Calculated properties

At the r2SCAN meta-GGA level, an O atom (neighbours Ga at 1.84 Å (which has 4 O), Zn at 2.04 Å (5 O), Zn at 2.17 Å (4 O), In at 2.22 Å (4 O); 2.71 Å from the defect) at an O vacancy (charge 0; the missing O was bonded to 2 In and 2 Zn; nearest metals In at 1.6 Å, In at 1.8 Å, Zn at 2.3 Å, Zn at 2.5 Å and Zn at 3.2 Å) in amorphous In-Ga-Zn oxide (In:Ga:Zn = 3:1:1) (remark: not checked against measurements; a learned potential made the glass; includes a lasting rearrangement of the glass; with the core hole its sign may differ) shows an initial-state contribution to the O 1s binding energy shift from the average over O atoms in the defect-free film of 0.22 eV and an O 1s binding energy shift without final-state effects, relative to the same atom in the absence of the defect of 0.78 eV.

According to DFT (PBEsol), the band of the C-H stretch of CH3 bonded to N (mixed with the antisymmetric C-H stretch of CH3 bonded to N; the higher in wavenumber of 2 such; 2 modes per cell) at the reacting site after the step SiMe3(NMe2) → SiMe3* + NMe2* on bare Al(111) surface (1.1 nm² cell) (remark: not checked against measurements; the product may have lower forms) has an integrated IR absorption intensity per cell, polarised along the surface normal of 14 km/mol.

At the r²SCAN+rVV10 with HSE06 band edges level, interstitial H in Al2SbAs (P-4m2) (an ordered alloy) (remark: a lower state may be missing; spin-orbit coupling matters here, and is left out) shows an E(+/-) - E_VBM of 0.59 eV and an E_CBM - E(+/-) of 0.74 eV.

At the RPBE//rev-vdW-DF2 level, CH3OH* decomposition to CH3O* and H* on the (110) face of molybdenum carrying 2.3 acetylacetonate groups per square nanometer (1.75 nm² cell, acac: acetylacetonate) (remark: the layer has a lower arrangement that the search missed; the barrier may be too high, as the path starts above the reactants' lowest state; any barrier to entering the layer is left out) shows a transition-state level on the energy profile, with the gas-phase reactant as zero of 0.62 eV.

According to rev-vdW-DF2//r²SCAN+rVV10, the reaction O-Zr(MeCp)2(OMe)* + NH3 → O-Zr(MeCp)2(NH2)* + MeOH (co-reactant's ligand exchange; following O-H* + Zr(MeCp)2Me(OMe) → O-Zr(MeCp)2(OMe)* + CH4; the grafted Zr is bonded to one O of the surface) on α-cristobalite SiO2(101) surface with 4.9 single silanol groups/nm² (1.63 nm² cell) (remark: r2SCAN+rVV10 missed its lab check on barriers) has an energy barrier relative to the adsorbed reactants of 0.64 eV, a transition-state energy relative to the separated reactants of 0.11 eV, a backward barrier from an intermediate of 0.47 eV and an overall barrier for reaction and desorption, taken as the largest uphill energy difference from any earlier to any later state of 1.28 eV.

According to HSE06 hybrid DFT, P_i in MgZn7Se8 (F-43m) (an ordered alloy, with the pure elements as reservoirs) (remark: a lower state may be missing; not checked against measurements) has an E_form (EF at midgap) of 3.29 eV, a favored charge state for the Fermi level at the gap center of 1 e, a charge-state +1 formation energy (EF at the VB maximum) of 2.04 eV, a charge-state 0 formation energy (EF at the VB maximum) of 3.45 eV and a charge-state -1 formation energy (EF at the VB maximum) of 5.11 eV.

According to DD-PBE0 on HSE06 geometries, the (Si_Hf–Y_Hf) defect complex in hafnon (hafnium(IV) silicate) (charge 0, spin 1/2, about Cs symmetry, nucleus: Hf with 8 O at 2.11 to 2.29 Å, 4.64 Å from the atom with the most spin) (remark: a lower, rearranged state exists) has a spin-up minus spin-down electron count in the atom's Voronoi cell of 0.000 electrons.

According to binary-encounter-Bethe (BEB) theory on Hartree-Fock orbitals with an ωB97M-V threshold, gaseous SnH(NMe2)2 (name: bis(dimethylamido)hydridotin) (remark: this method missed its lab check; its ionization threshold is unsure) has a maximum total ionisation cross section by electron impact of 19.9 Å².

At the HSE06-D3(BJ)//r²SCAN+rVV10 with a CCSD(T) cluster correction level, the reaction SnH3* + H* → SnH2* + H2(g) (elimination from an adsorbed fragment; the group's H leaves with the other site's H) at two bonded surface atoms (Ge-SnH3 and Ge-H) on Ge(110) with H termination away from the reaction site (1.36 nm² cell) (remark: not checked against measurements) shows an overall reaction energy, products separated of 1.41 eV, a reaction energy ΔE before by-product desorption, products adsorbed of 1.33 eV and a product desorption energy of 0.07 eV.

At the ωB97M-V/SMD//B3LYP-D4 level, the Si–Si bond-breaking reaction between OH⁻ and SiF3-Si(SiH3)2GeH3, a cluster model for SiGe, in water (3 further explicit waters, etchant at 1 mol/L, associative path) (remark: this method missed its lab check) shows a ΔE_elec of the product complex vs. separated reactants of -243.2 kJ/mol.

According to PBEsol on HSE06 geometries, Ga on Al's site next to Ga on Al's site in α-Al2O3 (R-3c) (charge +1, spin 1/2, about C1 symmetry, nucleus: Al with 6 O at 1.84 to 1.96 Å, 1.91 Å from the atom with the most spin) (remark: the isotropic part lacks core polarization) has a ²⁷Al isotropic hyperfine coupling constant of -11.5 MHz and a ²⁷Al anisotropic hyperfine constant b (A∥ = a + 2b) of 0.57 MHz.

According to ωB97X-D3(BJ), the gas-phase formation of ZrH3Cl and HCl from ZrH2Cl2 and H2 by protonolysis has a d(Zr–H) of the new bond in the first product of 1.84 Å, a Mayer's bond order for the new zirconium-hydrogen bond in the first-listed product of 0.96, a Hirshfeld atomic charge of zirconium in product 1 of 0.70 e, a d(H–Cl) of the new bond in the second product of 1.28 Å and a Mayer bond order of the new H-Cl bond in the second product of 0.99.

According to a mean-field microkinetic model on rev-vdW-DF2 (worse than guessing on published processes), thermal atomic layer deposition of Ir on Ir(100) from IrF6 and H2O, with IrF6 dosed first (doses: 10 Pa for 2 s then 100 Pa for 10 s, with 5 s purges) (remark: this model missed its lab check; no growth of Ir, with solid IrO2 favoured; that may be false, as this functional puts deposition too far uphill) has a net growth per cycle (GPC) of Ir at 100 °C of 0.00 atoms/nm² and a net growth per cycle (GPC) of Ir at 200 °C of 0.00 atoms/nm².

According to RPBE//rev-vdW-DF2, the reaction SiHCl3* → SiHCl2* + Cl* on Si-terminated Mo3Si(110) precovered with 3.7 N(CH3)2 per nm² (1.35 nm² cell) (remark: not checked against measurements; the layer rearranges into a higher form than its reference, and a lower one may exist; the search may have missed a lower arrangement of the layer) has a ΔEr (each adsorbed species calculated separately) of 0.47 eV.

According to r2SCAN meta-GGA, N_Ga in alpha-gallium mononitride (charge +3, Cs symmetry, local vibrational mode: the highest of 6, mainly a stretch of N-N) has a change in harmonic vibrational frequency on ¹⁵N labelling of the ¹⁴N atom of the defect of -22.9 cm-1 and a harmonic mode shift Δν on ¹⁵N labelling of one ¹⁴N site 1.31 Å away from the defect N of -12.4 cm-1.

According to LAK on r²SCAN geometries, a Zn atom (bonded to 4 O; to 5 O without the defect; 3.77 Å from the defect) at an O vacancy holding two H (charge 0; as two H on metals; the missing O was bonded to 1 Ga and 3 Zn; nearest metals Ga at 1.8 Å, Zn at 2.1 Å, Zn at 2.2 Å, Zn at 3.1 Å and Zn at 3.2 Å) in amorphous gallium-zinc oxide (1:2 Ga:Zn) (remark: such values missed their lab check; a learned potential made the glass; includes a lasting rearrangement of the glass) has a QCC C_Q for Zn-67 of -16.6 MHz.

At the RPBE level, Sn at the coincidence interface of Rh(111) with cubic (3C) SiC(111) terminated by Si (one solute atom per 0.75 nm², matched at 4:3 surface cells, rotated by 30°, SiC strained by 0.7% and 0.7%) (remark: the same calculation in r2SCAN missed its lab check; an idealized interface, with no sites tried inside the SiC; the conductor would break within itself first) shows a Δ(2γ_int) per solute atom in the Rice-Wang model, solute on the Rh fracture surface (negative = embrittling) of -1.13 eV.

At the DD-RSH-CAM level, Br_F in rutile magnesium difluoride (remark: the carriers may be the host's own; a charge may not be stable; a further charge may be stable) shows a highest stable charge q of 5 e.

According to DD-PBE0 on HSE06 geometries, the (Hf_Y–Hf_Y) defect complex in cubic yttrium sesquioxide (Ia-3) (charge -1, spin 1/2, on the Y site with 6 O at a mean 2.28 Å and the Y site with 6 O at a mean 2.28 Å, about C1 symmetry, nucleus: Y with 6 O at 2.22 to 2.40 Å, 3.8 Å from the atom with the most spin) has a spin-up minus spin-down electron count in the atom's Voronoi cell of 0.146 electrons.

At the DFT (PBEsol) level, C at a vacancy of Ni near Ni on Si's site in NiSi2 (Fm-3m) (remark: not checked against measurements; the real crystal may never be dilute in its defects; may not be converged with the cell's size; may depend on the cell's size) shows a ΔEf relative to substitutional C on the Si sublattice of -0.83 eV.

According to DD-PBE0 on r²SCAN geometries, an extra Ge atom in PSG with P:Si = 1:8 (charge +2, Fermi level at mid-gap, mean over cells' lowest sites) (remark: not checked against measurements; the glass is a bond-switching model) has a solution energy (atomic Ge reference) of -2.02 eV.

At the r2SCAN meta-GGA level, C_La in rhombohedral perovskite lanthanum aluminium oxide shows a closest carbon–oxygen distance, charge state -3 of 1.63 Å and an off-centre displacement of the C atom at charge -3 of 1.28 Å.

At the r2SCAN meta-GGA level, an O atom (bonded to 1 In, 1 Ga and 2 Zn; 3.30 Å from the defect) at an O vacancy holding one H (charge -1; as H on metal; the missing O was bonded to 2 In, 1 Ga and 1 Zn; nearest metals Zn at 1.8 Å, Ga at 2.0 Å, In at 2.2 Å, In at 2.6 Å and In at 3.3 Å) in amorphous In-Ga-Zn oxide (In:Ga:Zn = 3:2:1) (remark: not checked against measurements; a learned potential made the glass; it may ionize in a larger cell; metals trap two of the electrons, and in HSE06 such forms are almost never as stable as charge +1; includes a lasting rearrangement of the glass; without the cell's charged background, about 0.2 eV higher per unit of positive charge; with the core hole its sign may differ) shows an initial-state contribution to the O 1s binding energy shift from the average over O atoms in the defect-free film of 0.67 eV and an O 1s binding energy shift without final-state effects, relative to the same atom in the absence of the defect of 0.16 eV.

According to rev-vdW-DF2, a single Pd-for-Cu substitution 3.5 Å under the terminating Al plane of θ-CuAl2(001) has a z(Pd) − z(top atoms of clean surface) of -3.39 Å, an off-site relaxation distance of palladium of 0.07 Å, a shortest Pd–Cu distance of 2.54 Å, a shortest Pd–Al distance of 2.57 Å, a Bader charge on Pd of -2.74 e and a maximum relaxation distance of any host atom of 0.21 Å.

At the RPBE ΔSCF on r²SCAN+rVV10 geometries level, a surface Cu atom (bonded to 9 Cu, and to Ru of the adsorbate; level with the adsorbate-free surface's top heavy atom; one of 2 alike) beside intact adsorbed tricarbonyl(1,3-cyclohexadiene)ruthenium on bare Cu(111) (coverage 1.14 per nm²) (remark: its lab check passed, but had no case like this; partly dissociated, with a bond stretched by over 18%; at best metastable, as a reacted form is lower) shows a Cu 2p3/2 binding energy (referenced to the Fermi level, calibrated to one measured line) of 932.64 eV and a XPS chemical shift of Cu 2p3/2 from the substrate component of -0.17 eV.

At the ωB97M-V/SMD//B3LYP-D4 level, the first transition state in water for Si-N bond scission in the SiN cluster model Si(OH)2F-NHSiH3 by HF in combination with HCl (3 further explicit waters, etchant at 1 mol/L, its parts already together, associative path; at this point: Si-F forms) shows a WBI of the Si–N bond to the leaving group of 0.56, an intrinsic atomic orbital (IAO) charge on the Si center of 1.96 e, an IAO atomic charge on the departing N atom of -0.97 e and a Wiberg index for the partially formed Si-F bond of 0.15.

At the r²SCAN on HSE06 geometries level, Ag_Si in zinc blende SiGe (an ordered alloy, charge +1, spin 1, about Cs symmetry, nucleus: Ge with 3 Si at 2.38 to 2.39 Å and 1 Ag at 2.52 Å, with the most spin) (remark: the isotropic part lacks core polarization) shows a ⁷³Ge Fermi contact hyperfine interaction of -19.6 MHz and a b(⁷³Ge) (hyperfine tensor with A∥ = a + 2b) of -7.32 MHz.

According to r2SCAN meta-GGA, an O atom (bonded to 3 In and 1 Ga; 3.75 Å from the defect) at an O vacancy with one H 3.6 Å away (charge -1; as H on metal; the missing O was bonded to 2 In, 1 Ga and 1 Zn; the metals nearest to the vacant site are Zn at 1.8 Å, In at 1.8 Å, Zn at 2.5 Å, In at 2.7 Å and In at 3.5 Å) in amorphous phase of In-Ga-Zn-O with 4:1:1 cation stoichiometry (remark: such values missed their lab check; a learned potential made the glass; it may ionize in a larger cell; metals trap two of the electrons, and in HSE06 such forms are almost never as stable as charge +1) has a nuclear quadrupole coupling constant C_Q of ¹⁷O of -3.35 MHz and an electric field gradient asymmetry parameter of 0.44.

According to PBEsol on HSE06 geometries, the (S_As–V_Ga) defect complex in zinc blende gallium monoarsenide (F-43m) (charge -1, spin 1/2, about Cs symmetry, nucleus: S with 3 Ga at 2.37 Å, part of the defect, 3.93 Å from the atom with the most spin) has an e²Qq/h of ³³S of 19.2 MHz and a spin-up minus spin-down electron count in the atom's Voronoi cell of 0.005 electrons.

According to rev-vdW-DF2, SiF4* → SiF3* + F* on Si-terminated tetragonal WSi2(112) with 9.6 F/nm² preadsorbed (1.24 nm² cell) (remark: not checked against measurements; the surface itself rearranges; the layer rearranges into a higher form than its reference, and a lower one may exist; an adsorbed state may be short-lived; may include a further rebuilding of the surface) has a ΔEr (each adsorbed species calculated separately) of 0.95 eV.

At the LAK on r²SCAN geometries level, an In atom (bonded to 5 O; 3.89 Å from the defect) at an O vacancy holding one H (charge +1; as H on metal; the missing O was bonded to 1 In and 2 Ga; nearest metals In at 1.6 Å, Ga at 1.9 Å, Ga at 3.2 Å, In at 3.2 Å and Ga at 3.3 Å) in amorphous indium-gallium oxide (2:1 In:Ga) (remark: such values missed their lab check, which had only other elements; a learned potential made the glass; includes a lasting rearrangement of the glass) shows a C_Q(¹¹⁵In) of 136 MHz.

At the RPBE//rev-vdW-DF2 level, the reaction Ru(dmpd)2* → Ru(CH3C(CH)CHC(CH2)CH3)(dmpd)* + H* on Ru(0001) precovered with 5.0 O per nm² (1.59 nm² cell, dmpd: 2,4-dimethylpentadienyl) (remark: the reactant is unbound in this method, so this means little) shows a barrier height from the adsorbed reactant to the transition state of 0.45 eV.